DFT results

Si, Te–Te defect pair (Te_Si–Te_Si), charge +1, spin 1/2, about C3v symmetry, nucleus: Te with 3 Si at 2.57 Å, part of the defect, 4.18 Å from the atom with the most spin
functional: DFT-HSE06
remark: probably depends on the cell's size; the isotropic part lacks core polarization; in a test radical the isotropic part was over 25% off the all-electron value
¹²⁵Te principal hyperfine coupling of smallest magnitude: -206 MHz
¹²⁵Te hyperfine tensor eigenvalue middle in magnitude: -206 MHz
¹²⁵Te hyperfine coupling, principal component largest in absolute value: -234 MHz